CuBSe2 [P-4m2] (temperature: 300, carriers: holes, doping: 19) was studied in r2SCAN meta-GGA, where its hole drift mobility along the second-best axis at room temperature from AMSET equals 368 cm² V⁻¹ s⁻¹, its fraction of hole scattering due to polar phonons in the pure crystal at room temperature equals 77 %, its AMSET carrier mobility at a p-type doping level of 10¹⁹ cm⁻³ and T = 300 K equals 131 cm² V⁻¹ s⁻¹, its σ (p = 10¹⁹ cm⁻³, 300 K, AMSET) equals 209 S/cm, its valence-band deformation potential equals 3.2 eV and its high-frequency dielectric constant used as input to AMSET equals 9.5.

Within r2SCAN meta-GGA, CuBe2BS4 [Pc] (temperature: 300, carriers: holes, doping: 19) is found to have a hole drift mobility along the second-best axis at room temperature from AMSET of 76 cm² V⁻¹ s⁻¹, a fraction of hole scattering due to polar phonons in the pure crystal at room temperature of 83 %, an intrinsic hole–polar-phonon scattering rate at room temperature of 9.3 per ps, an AMSET carrier mobility at a p-type doping level of 10¹⁹ cm⁻³ and T = 300 K of 34 cm² V⁻¹ s⁻¹, a σ (p = 10¹⁹ cm⁻³, 300 K, AMSET) of 54 S/cm and a valence-band deformation potential of 1.7 eV.

CuZnPS4 [I-4] (temperature: 300, carriers: holes, doping: 19) was studied in r2SCAN meta-GGA, where its hole drift mobility along the second-best axis at room temperature from AMSET equals 15 cm² V⁻¹ s⁻¹, its fraction of hole scattering due to polar phonons in the pure crystal at room temperature equals 96 %, its AMSET carrier mobility at a p-type doping level of 10¹⁹ cm⁻³ and T = 300 K equals 17 cm² V⁻¹ s⁻¹, its σ (p = 10¹⁹ cm⁻³, 300 K, AMSET) equals 27 S/cm, its ZT_max (p-type, T = 300 K, κph assumed) equals 0.24 and its valence-band deformation potential equals 1.0 eV.

KHoS2 [P63/mmc] (temperature: 300, carriers: holes, doping: 19) was studied in r2SCAN meta-GGA, where its hole drift mobility along the second-best axis at room temperature from AMSET equals 20 cm² V⁻¹ s⁻¹, its fraction of hole scattering due to polar phonons in the pure crystal at room temperature equals 94 %, its AMSET carrier mobility at a p-type doping level of 10¹⁹ cm⁻³ and T = 300 K equals 19 cm² V⁻¹ s⁻¹, its σ (p = 10¹⁹ cm⁻³, 300 K, AMSET) equals 30 S/cm and its valence-band deformation potential equals 2.5 eV.